With vdW-DF2, we obtain for S substituting for C in Mo2GaC MAX phase (space group P63/mmc) (1 in 8) an average DOS within approximately ±0.4 eV of the Fermi level of 0.657 states/eV per atom.
With r²SCAN+D3(BJ)-ATM, we obtain for the neutral La vacancy in LaRhGa (space group P4/nmm) (24-atom host supercell) an average DOS within approximately ±0.4 eV of the Fermi level of 0.624 states/eV per atom.
With WC, we obtain for Ti<sub>3</sub>MoRuCo (space group P4mm) an average DOS within approximately ±0.4 eV of the Fermi level of 0.800 states/eV per atom.
Calculations on Sc8Ge3BiTe4 (space group R-3m) with r²SCAN-L yield an average DOS within approximately ±0.4 eV of the Fermi level of 0.277 states/eV per atom.
With HSE, we obtain for Pt<sub>5</sub>In (space group P-62m) an average DOS within approximately ±0.4 eV of the Fermi level of 0.757 states/eV per atom.
With r²SCAN, we obtain for a P substitutional on Ru in RuO<sub>2</sub> (space group P4<sub>2</sub>/mnm) (25% P doping) an average DOS within approximately ±0.4 eV of the Fermi level of 0.320 states/eV per atom.
Calculations on Zr<sub>4</sub>PdAg (space group P4/mmm) with r²SCAN+D3(BJ) yield an average DOS within approximately ±0.4 eV of the Fermi level of 0.576 states/eV per atom.
Calculations on a Cu substitutional on Zn (3-fold site) in Y<sub>2</sub>Zn<sub>5</sub>Si (space group P2<sub>1</sub>/m) (substitution level 1/20) with HSEsol yield an average DOS within approximately ±0.4 eV of the Fermi level of 0.306 states/eV per atom.
With r²SCAN+SOC, we obtain for Ba<sub>2</sub>CaTaO<sub>6</sub> (space group C2/m) an average DOS within approximately ±0.4 eV of the Fermi level of 0.865 states/eV per atom.
With HISS, we obtain for a Co substitutional on Rh in Sr<sub>2</sub>Rh<sub>2</sub>Ga<sub>3</sub> (space group C2/m) (substitution level 1/8) (remark: doubtful: the cells may differ in a second way, such as a distortion that only some of them made, so their differences needn't come from the stated change) an average DOS within approximately ±0.4 eV of the Fermi level of 0.311 states/eV per atom.
Calculations on Rh<sub>4</sub>Cu<sub>5</sub> (space group I4/mmm) with r²SCAN+rVV10+SOC yield an average DOS within approximately ±0.4 eV of the Fermi level of 1.037 states/eV per atom.
Calculations on Hf<sub>8</sub>AlGaGe<sub>2</sub>B<sub>4</sub> (space group Imm2) with r²SCAN (remark: doubtful: the cells may differ in a second way, such as a distortion that only some of them made, so their differences needn't come from the stated change) yield an average DOS within approximately ±0.4 eV of the Fermi level of 0.454 states/eV per atom and a ΔE<sub>mix</sub> vs. P-6m2 Hf<sub>4</sub>GaGeB<sub>2</sub> and P-6m2 Hf<sub>4</sub>AlGeB<sub>2</sub> of -0.851 meV/atom.
With HSE, we obtain for Y<sub>3</sub>GeTe<sub>2</sub> (space group C2/m) an average DOS within approximately ±0.4 eV of the Fermi level of 0.281 states/eV per atom.
Calculations on a Fe substitutional on Ta (site 3 of 3) in α-Ta<sub>5</sub>Si<sub>3</sub> (space group I4/mcm) (5% Fe doping) with r²SCAN+rVV10 yield an average DOS within approximately ±0.4 eV of the Fermi level of 0.341 states/eV per atom, a spin polarization around the Fermi energy of -1.92 %, a net magnetic moment of the simulation cell (spin only) of 3.431 μB and a maximum local spin moment of 2.988 μB.
Calculations on the neutral Ge vacancy in ZrFe<sub>3</sub>Ge<sub>2</sub> (space group P6<sub>3</sub>/mmc) (36-atom host supercell) with r²SCAN+rVV10 yield an average DOS within approximately ±0.4 eV of the Fermi level of 0.620 states/eV per atom, a spin polarization around the Fermi energy of -16.73 %, a net magnetic moment of the simulation cell (spin only) of 42.47 μB and a maximum local spin moment of 2.933 μB.
Calculations on TaNbC2 (space group P-1) with TM yield an average DOS within approximately ±0.4 eV of the Fermi level of 0.338 states/eV per atom.
With HISS, we obtain for Ca3Cu8Ga3 (space group P-1) an average DOS within approximately ±0.4 eV of the Fermi level of 0.313 states/eV per atom.
Calculations on Sc<sub>4</sub>ZrO (space group P-1) with r²SCAN+SOC yield an average DOS within approximately ±0.4 eV of the Fermi level of 1.059 states/eV per atom.
Calculations on a C substitutional on N (site 3 of 3) in Hf<sub>2</sub>MoN<sub>3</sub> (space group P-6m2) (substitution level 1/24) with HSE yield an average DOS within approximately ±0.4 eV of the Fermi level of 0.392 states/eV per atom.
Calculations on a Fe substitutional on Nb (12-fold site) in Nb<sub>3</sub>B<sub>2</sub> (space group P4/mbm) (substitution level 1/18) with r²SCAN yield an average DOS within approximately ±0.4 eV of the Fermi level of 0.318 states/eV per atom, a spin polarization around the Fermi energy of 5.06 %, a net magnetic moment of the simulation cell (spin only) of 2.482 μB and a maximum local spin moment of 2.617 μB.
Calculations on Pd<sub>2</sub>PtAu<sub>7</sub>Ag (space group Cm) with GGA-PBEsol yield an average DOS within approximately ±0.4 eV of the Fermi level of 0.406 states/eV per atom and a ΔE<sub>mix</sub> vs. C2/m Pd<sub>2</sub>Au<sub>8</sub>Ag and C2/m Pd<sub>2</sub>Pt<sub>8</sub>Ag of 11.86 meV/atom.
With HSE, we obtain for a neutral native S interstitial in Ti<sub>2</sub>S<sub>3</sub> (space group P-31c) (40-atom host supercell) an average DOS within approximately ±0.4 eV of the Fermi level of 0.359 states/eV per atom.
With OFR2, we obtain for Ge (space group C2/m) an average DOS within approximately ±0.4 eV of the Fermi level of 0.465 states/eV per atom.
Calculations on SrIrCuZn (space group R3m) with HSE12s yield an average DOS within approximately ±0.4 eV of the Fermi level of 0.347 states/eV per atom.
With revTPSS, we obtain for a C substitutional on N (next to 6 Sc) in ZrSc<sub>3</sub>N<sub>4</sub> (space group Pm-3m) (substitution level 1/16) (remark: doubtful) an average DOS within approximately ±0.4 eV of the Fermi level of 0.139 states/eV per atom.
Calculations on the neutral Si vacancy (6-fold site) in Sc<sub>2</sub>Cu<sub>2</sub>Si<sub>3</sub> (space group P2<sub>1</sub>/m) (28-atom host supercell) with r²SCAN yield an average DOS within approximately ±0.4 eV of the Fermi level of 0.321 states/eV per atom.
Calculations on a P substitutional on Ge (site 4 of 4) in Sn<sub>5</sub>Ge<sub>7</sub> (space group P-4m2) (substitution level 1/14) with r²SCAN+SOC yield an average DOS within approximately ±0.4 eV of the Fermi level of 0.187 states/eV per atom.
Calculations on the neutral Ba vacancy (5-fold site) in Ba<sub>2</sub>S (space group P4/nmm) (24-atom host supercell) with HISS yield an average DOS within approximately ±0.4 eV of the Fermi level of 0.498 states/eV per atom.
Calculations on a Cd substitutional on Pd in PdAuAgIn (space group I-4m2) (12.5% Cd doping) with SG4 yield an average DOS within approximately ±0.4 eV of the Fermi level of 0.349 states/eV per atom.
With SOGGA, we obtain for a neutral Pd vacancy (next to 2 As) in PtPd8As2 (space group P-1) (33-atom cell) an average DOS within approximately ±0.4 eV of the Fermi level of 0.737 states/eV per atom.
With HSE, we obtain for a Nb substitutional on Ti in Zr<sub>5</sub>Ti<sub>2</sub>N<sub>7</sub> (space group I4/mmm) (25% Nb doping) an average DOS within approximately ±0.4 eV of the Fermi level of 0.322 states/eV per atom.
Calculations on W substituting for Nb (site 3 of 4) in Nb2CN (space group P3m1) (6.25% W) with r²SCAN yield an average DOS within approximately ±0.4 eV of the Fermi level of 0.374 states/eV per atom.